HSEsol run on rhombohedral Ti2W5 in R-3m, tantalum substitutional on tungsten (next to 6 Ti and 8 W), 20% Ta finished: density of states within about 0.4 eV of the Fermi level = 0.756 states/eV per atom
MS-PBEl run on NbAu4 in I4/m finished: density of states within about 0.2 eV of the Fermi level = 0.802 states/eV per atom
hybrid DFT (HSE06) run on cubic V15Al in Pm-3m, neutral vanadium-site vacancy (site 1 of 4), 32-atom cell, Al-rich (remark: doubtful: it includes the strain energy of another functional's geometry) finished: defect formation energy = 2.2 eV
hybrid DFT (HSE06) run on Ga4NPAs2 in I-42m finished: calculated band gap = 1.0 eV
DFT (r2SCAN) run on trigonal Ti4V2C3N3 in P3m1, oxygen substitutional on nitrogen (site 2 of 3), 11.1% O finished: lattice constant a = 2.990 Å, lattice constant c = 14.63 Å, mean distance from the doped site to its 6 nearest neighbours = 2.217 Å, change in volume per atom = 0.299 %
DFT (r2SCAN) run on orthorhombic LuScCu2O2SeS in Imm2 (remark: doubtful: the cell and its end members may not have kept one structure) finished: energy of mixing from LuScCu2O2Se2 and LuScCu2O2S2 in the P4mm structure = 4.925 meV/atom
SevenNet-0 (machine-learned potential) run on Cu2GeSe3 in Cmc21 finished: lowest optical phonon at the zone centre (negative if imaginary) = 42.62 cm⁻¹
TM run on tetragonal MgCd2HgS4 in I-42m, silver substitutional on magnesium, 1 in 4 (remark: doubtful) finished: net spin moment of the cell = 0.333 μB, largest spin moment on one atom = 0.063 μB
DFT-PBEsol run on monoclinic CaHOAt in C2/m finished: volume = 22 Å³ per atom
N12 run on trigonal Sn3Si11C2 in P3m1, germanium substitutional on tin (site 1 of 3), 1 in 9 (remark: doubtful: it includes the strain energy of another functional's geometry) finished: substitution energy = -0.9 eV
GW (G₀W₀@r2SCAN) run on triclinic Ga8Te2Se3S3 in P1 finished: calculated widest gap near the Fermi level = 1.569 eV, calculated gap between filled and empty levels = 1.569 eV
PET-OMat-S (machine-learned potential) run on CoPt2Ni2Si4 in P3m1 (remark: without LO-TO splitting) finished: top optical phonon = 411 cm⁻¹
DFT (r2SCAN) run on InGaBSb3 in Imm2, (100) surface, 8.3 Å film finished: density of states within about 0.2 eV of the Fermi level = 0.130 states/eV per atom
GW (G₀W₀@r2SCAN) run on rhombohedral cesium hexachloroantimonate in R-3 (remark: doubtful) finished: calculated widest gap near the Fermi level = 4.817 eV
mBEEF run on orthorhombic La2Rh4NiAs3 in C222, lead substitutional on arsenic (4-fold site), 1 in 9 (remark: doubtful: it includes the strain energy of another functional's geometry) finished: substitution energy = 1.9 eV
HISS+SOC run on YPtSi in Pnma, neutral Y interstitial, 24-atom cell finished: density of states within about 0.4 eV of the Fermi level = 0.291 states/eV per atom
DFT (LDA) run on monoclinic InGa4AlSb6 in P2, neutral antimony-site vacancy (next to 1 Al, 2 Ga and 1 In), 24-atom cell, from the pure elements (remark: doubtful: it includes the strain energy of another functional's geometry) finished: defect formation energy = 2.7 eV
DFT (r2SCAN) run on monoclinic Sr3SiCl2 in C2/m finished: lattice constant a = 7.666 Å, lattice constant b = 13.39 Å, lattice constant c = 4.562 Å
vdW-DF-C09 run on marrite (AgPbAsS3), (001) surface, 7.2 Å film finished: calculated band gap = 1.4 eV
MACE-MPA-0 (machine-learned potential) run on Ti3C2O in C2/m, neutral Ti vacancy (site 2 of 2), 36-atom cell, from the pure elements finished: defect formation energy = 4.9 eV
PET-OMat-S (machine-learned potential) run on orthorhombic Ca6Ir6Al2Ga in Immm finished: energy of formation = -0.6 eV per atom
DFT-PBEsol run on zinc blende gallium phosphide, platinum substitutional on gallium, 1 in 27 (remark: doubtful) finished: net spin moment of the cell = 0.229 μB, largest spin moment on one atom = 0.045 μB
DFT (LDA) run on monoclinic V5Se2S2 in C2/m (remark: doubtful: it includes the strain energy of another functional's geometry) finished: energy of formation = -1.0 eV per atom
BLYP run on Cu3InO6 in C2/m finished: density of states within about 0.4 eV of the Fermi level = 0.654 states/eV per atom
DFT-PBEsol run on tetragonal Fe2Pt in I41/amd, (001) surface, 22.6 Å film finished: net moment = 1.9 μB per atom
DFT-PBEsol run on tetragonal Ag3Cu2 in P4mm, (110) surface, 6.1 Å film finished: work function = 4.6 eV
r2SCAN+rVV10 run on NiSn in P6/mmm, (10-11) surface, 5.2 Å film finished: surface energy = 1.2 J/m²
SOGGA run on NaAl11N12 in P1, middle pair finished: calculated widest gap near the Fermi level = 3.548 eV, calculated gap between filled and empty levels = 0.000 eV
r2SCAN+D3(BJ) run on triclinic silver(II) hexafluoroantimonate in P-1, 2D sheet, 2 layers finished: cleavage energy = 0.2 J/m²
DFT-PBEsol run on Sr3CaN2H2 in R-3m (remark: doubtful) finished: hole mass (harmonic mean over directions) = 3.350 m_e
DFT-PBEsol run on tetragonal TiMo2 in I4/mmm, (110) surface, 11.0 Å film finished: surface energy = 2.7 J/m²
vdW-DF-C09 run on orthorhombic In3NP2 in Cmc21, (110) surface, 3.8 Å film finished: calculated band gap = 2.1 eV